Simulation summary

Calculations on a nanosheet of Sc$_{4}$SeTe$_{4}$S with r2SCAN meta-GGA (remark: doubtful: it includes the strain energy of another functional's geometry) yield a mixing energy relative to isostructural Sc$_{4}$SeTe$_{5}$ and Sc$_{4}$SeS$_{5}$ sheets of 18.02 meV/atom.